[DFT (PBEsol)] rhombohedral Mn2Co4TlGa (R-3m): total magnetic moment per atom = 1.08 μB/atom
[DFT (PBE)] orthorhombic CoAu2Ag (Pmm2): total magnetic moment per atom = 0.44 μB/atom
[DFT (PBEsol)] monoclinic Rb4AgFeF8 (C2/m), +2% [010] uniaxial strain, lateral dimensions fixed (remark: not the ground state; doubtful: the k-mesh, or the interpolation on it, may be too coarse): total magnetic moment per atom = 0.32 μB/atom
[DFT (PBE)] tetragonal Ca2CrO4 (I4/mmm), +1.5% (001) biaxial strain: total magnetic moment per atom = 0.29 μB/atom
[DFT (PBEsol)] CaFe2O4 (Cmcm), +2% uniaxial strain along [001]: total magnetic moment per atom = 1.07 μB/atom
[r2SCAN meta-GGA] cubic Mn3SbF12 (Im-3m): total magnetic moment per atom = 0.88 μB/atom
[DFT (PBEsol)] orthorhombic NbVO4 (Pmn21), +1.5% uniaxial deformation along [010]: total magnetic moment per atom = 0.32 μB/atom
[DFT-LDA] orthorhombic Pb2TiRuO6 (Pmm2), at the lattice parameters of Ba2TiRuO6 (remark: doubtful): total magnetic moment per atom = 0.00 μB/atom
[DFT-LDA] hexagonal FeNiGe (P63/mmc), +0.8% (11-20) biaxial strain: total magnetic moment per atom = 0.51 μB/atom
[optB86b-vdW] triclinic AuH4CoO4 (P-1): total magnetic moment per atom = 0.18 μB/atom
[DFT (PBEsol)] tetragonal CoAgCu2 (P4/mmm), at p = 2.5 GPa: total magnetic moment per atom = 0.41 μB/atom
[AM05] CuVSSe (Pmm2), +1% biaxial strain in the (001) plane, other dimensions held: total magnetic moment per atom = 0.50 μB/atom
[DFT (PBE)] cubic Co4N (Pm-3m), at the lattice parameters of Mn4N: total magnetic moment per atom = 1.26 μB/atom
[AM05] tetragonal VMnZn6 (P4/mmm), -1.6% (001) biaxial strain (remark: doubtful): total magnetic moment per atom = 0.19 μB/atom
[DFT-LDA] trigonal CdMn2SnO6 (P-3m1): total magnetic moment per atom = 0.77 μB/atom
[r2SCAN meta-GGA] CoCu (P3m1), -0.75% biaxial strain in the (0001) plane: total magnetic moment per atom = 0.88 μB/atom